Simulation summary

formula & symmetry & system & theory & remark & result & experimental value \\
\hline
ordered Si$_{1.5}$Ge$_{0.5}$C & No. 44 & - & rev-vdW-DF2 & - & mean density of states in a window of roughly ±0.2 eV centred on E$_F$ 0.129 states/eV per atom & - \\
1T-platinum(IV) selenide & - & +1.2% isotropic strain within the (0001) plane & vdW-DF-C09 & - & mean density of states in a window of roughly ±0.2 eV centred on E$_F$ 0.253 states/eV per atom; strain energy 2.961 meV per atom; half-trace of the in-plane stress tensor (compression negative) 1.907 GPa & - \\
HfTiNb$_2$N$_4$ & No. 10 & - & PBE & - & mean density of states in a window of roughly ±0.2 eV centred on E$_F$ 0.395 states/eV per atom & - \\
CoNiGeSi & No. 4 & -1.6% isotropic strain within the (001) plane & WC & - & mean density of states in a window of roughly ±0.2 eV centred on E$_F$ 0.413 states/eV per atom; strain energy 5.231 meV per atom; half-trace of the in-plane stress tensor (compression negative) -4.775 GPa & - \\
ordered CdS$_{0.5}$Te$_{0.5}$ & No. 8 & - & PBEsol & - & mean density of states in a window of roughly ±0.2 eV centred on E$_F$ 0.187 states/eV per atom; mean Fermi speed 5.286 10⁵ m/s & - \\
Y2PdInGe4 & P4/mmm & on the lattice of Y2PdInSn4 & PBE+SOC & - & mean density of states in a window of roughly ±0.2 eV centred on E$_F$ 0.556 states/eV per atom & - \\
cadmium germanium diphosphide & No. 160 & +3% isotropic strain within the (0001) plane & LDA & - & mean density of states in a window of roughly ±0.2 eV centred on E$_F$ 0.249 states/eV per atom; mean Fermi speed 3.541 10⁵ m/s; strain energy 15.59 meV per atom; half-trace of the in-plane stress tensor (compression negative) 3.654 GPa & - \\
Ga$_2$BiBr & No. 187 & - & r2SCAN+rVV10 & - & mean density of states in a window of roughly ±0.2 eV centred on E$_F$ 0.244 states/eV per atom & - \\
WNBr & - & isolated sheet & PBE & - & mean density of states in a window of roughly ±0.2 eV centred on E$_F$ 0.552 states/eV per atom & - \\
manganese monotelluride & No. 194 & -1.5% isotropic strain within the (0001) plane & PBEsol & doubtful & mean density of states in a window of roughly ±0.2 eV centred on E$_F$ 0.407 states/eV per atom & - \\
Pd$_2$Ge & No. 194 & - & LDA & - & mean density of states in a window of roughly ±0.2 eV centred on E$_F$ 0.518 states/eV per atom & - \\
ordered Hf$_{0.4}$Ti$_{0.6}$N & No. 166 & uniaxial [0001] strain of +2.4% & PBEsol & - & mean density of states in a window of roughly ±0.2 eV centred on E$_F$ 0.381 states/eV per atom; strain energy 6.746 meV per atom; uniaxial stress σ (positive in tension) 8.935 GPa & - \\
V$_3$Te$_4$ & No. 12 & lattice fixed to that of V$_3$Se$_4$ & PBEsol & - & mean density of states in a window of roughly ±0.2 eV centred on E$_F$ 0.726 states/eV per atom & - \\
C15 ScNi$_2$ & - & - & PBE+rVV10L & - & mean density of states in a window of roughly ±0.2 eV centred on E$_F$ 0.769 states/eV per atom & - \\
ScSi$_3$ & No. 221 & - & LDA & doubtful & mean density of states in a window of roughly ±0.2 eV centred on E$_F$ 0.435 states/eV per atom; mean Fermi speed 6.980 10⁵ m/s & - \\
SnPtTe4 & P-3m1 & - & PBEsol & - & mean density of states in a window of roughly ±0.2 eV centred on E$_F$ 0.516 states/eV per atom & - \\
Mn$_2$NiO$_3$ & No. 164 & uniaxial [0001] strain of -2.4% & PBE & - & mean density of states in a window of roughly ±0.2 eV centred on E$_F$ 1.027 states/eV per atom; spin polarization P close to the Fermi level -29.66 %; largest atomic spin magnetic moment 4.014 μB & - \\
L10 NiFe & No. 123 & uniaxial [001] strain of +1.5% & r²SCAN & - & mean density of states in a window of roughly ±0.2 eV centred on E$_F$ 0.613 states/eV per atom; mean Fermi speed 5.042 10⁵ m/s; spin polarization P close to the Fermi level -51.79 %; largest atomic spin magnetic moment 2.936 μB & unstrained Fe0.5Ni0.5 (alloy, Fm-3m): ordered moment 2.54 μB (single crystal, for Fe, 300 K, disordered, neutron scattering) \\
NiCu$_2$Zn & No. 123 & - & revPBE & - & mean density of states in a window of roughly ±0.2 eV centred on E$_F$ 0.302 states/eV per atom; mean Fermi speed 6.041 10⁵ m/s & - \\
W2IrAg & Pmm2 & - & PBEsol & - & mean density of states in a window of roughly ±0.2 eV centred on E$_F$ 0.677 states/eV per atom; mean Fermi speed 3.809 10⁵ m/s & - \\
AlCu & No. 221 & - & LDA & - & mean density of states in a window of roughly ±0.2 eV centred on E$_F$ 0.347 states/eV per atom; mean Fermi speed 9.203 10⁵ m/s & - \\
ordered Sn$_{0.125}$Ge$_{0.875}$ & No. 25 & - & PBE & doubtful & mean density of states in a window of roughly ±0.2 eV centred on E$_F$ 0.046 states/eV per atom & - \\
IrRu$_3$ & No. 65 & at p = 4 GPa & LAK & - & mean density of states in a window of roughly ±0.2 eV centred on E$_F$ 0.886 states/eV per atom; mean Fermi speed 6.599 10⁵ m/s; spin polarization P close to the Fermi level -6.87 %; largest atomic spin magnetic moment 1.045 μB & - \\
NbReS$_2$Te$_2$ & No. 187 & - & rev-vdW-DF2 & - & mean density of states in a window of roughly ±0.2 eV centred on E$_F$ 1.023 states/eV per atom & - \\